MACE-MPA-0 (machine-learned potential) run on InGaScAlO6 (R3) finished: bulk modulus = 185 GPa
DFT (PBEsol) run on YB2, (11-20) film, about 12 Å thick, with Sc for the outermost Y finished: density of states within about 0.2 eV of the Fermi level = 0.358 states/eV per atom